DFT results

PBEsol run on MnFe6Co (space group Pmm2) finished: N(E) within ~0.2 eV of E_F = 0.958 states/eV per atom, electron spin polarization in an energy window around E_F = 39.57 %, largest atomic spin magnetic moment = 2.413 Bohr magnetons
HSE06 run on Pb3Se4 (space group C2/m), on the lattice of Sn3Se4 finished: N(E) within ~0.2 eV of E_F = 0.353 states/eV per atom
vdW-DF2 run on CaRhCoSnSi (space group Imm2) finished: N(E) within ~0.2 eV of E_F = 0.445 states/eV per atom
MS0 run on Al4GaInN2 (space group P-6m2) finished: N(E) within ~0.2 eV of E_F = 0.176 states/eV per atom
rVV10 run on HfNbSnS6 (space group R3) finished: N(E) within ~0.2 eV of E_F = 0.251 states/eV per atom, G_VRH = 21.73 GPa, Young's modulus E in the Hill approximation = 54.32 GPa, C11 = 114.8 GPa, C12 = 30.98 GPa, C13 = 11.65 GPa
mBEEF run on Ni3In (space group P63/mmc) finished: N(E) within ~0.2 eV of E_F = 0.668 states/eV per atom, electron spin polarization in an energy window around E_F = -39.01 %, largest atomic spin magnetic moment = 0.441 Bohr magnetons
BEEF-vdW run on Al4CuMo5 (space group P4/mmm) finished: N(E) within ~0.2 eV of E_F = 0.714 states/eV per atom
PBEsol run on Al5As2NSb2 (space group Cm), under 2 GPa finished: N(E) within ~0.2 eV of E_F = 0.105 states/eV per atom
r2SCAN run on AgCuGa3Ni3 (space group Pmm2), under 12 GPa finished: N(E) within ~0.2 eV of E_F = 0.434 states/eV per atom
PBEsol run on Ga2MoTi3 (space group Cmmm) finished: N(E) within ~0.2 eV of E_F = 0.429 states/eV per atom, G_VRH = 69.57 GPa, Young's modulus E in the Hill approximation = 180.9 GPa, isotropic Poisson ratio (VRH) = 0.300, longitudinal sound speed in the polycrystalline material = 5.949 km s⁻¹, transverse acoustic velocity v_T in polycrystalline form = 3.179 km s⁻¹
rev-vdW-DF2 run on 1T-S2Ti finished: N(E) within ~0.2 eV of E_F = 0.177 states/eV per atom, ⟨v_F⟩ = 2.941 10⁵ m/s, G_VRH = 31.31 GPa, Young's modulus E in the Hill approximation = 75.11 GPa, C11 = 143.3 GPa, C12 = 28.58 GPa
BEEF-vdW run on Co5Cu3 (space group R-3m), ε_biax = +2.25% in the (0001) plane finished: N(E) within ~0.2 eV of E_F = 1.096 states/eV per atom, electron spin polarization in an energy window around E_F = -74.14 %, largest atomic spin magnetic moment = 1.680 Bohr magnetons
OFR2 run on PdSb3Sr (space group I4mm) finished: N(E) within ~0.2 eV of E_F = 0.408 states/eV per atom
r2SCAN run on AgF6NiRb2 (space group Fm-3m) finished: N(E) within ~0.2 eV of E_F = 0.159 states/eV per atom, electron spin polarization in an energy window around E_F = 100 %, largest atomic spin magnetic moment = 1.378 Bohr magnetons
HSE06 run on WIrNi2 (space group I4/mmm) (remark: doubtful: the average over energy may be far from the value at the Fermi level itself, and can even change the other way) finished: N(E) within ~0.2 eV of E_F = 0.556 states/eV per atom
AM05 run on Au4MnSe4 (space group I-42m) finished: N(E) within ~0.2 eV of E_F = 0.459 states/eV per atom, electron spin polarization in an energy window around E_F = 40.03 %, largest atomic spin magnetic moment = 3.796 Bohr magnetons